## O interstitial near the amorphous SiO₂/amorphous InGaZnO₄ interface, inside the amorphous InGaZnO₄ film, 3.0 Å off interface 2, +1 state bonded to 1 indium and 1 oxygen, -2 state bonded to 3 indium
HSE06 results
remark: one site in one model; this method missed its lab check
isotropic O-17 hyperfine coupling constant of the atom with the largest spin density, charge state +1: -54.1 MHz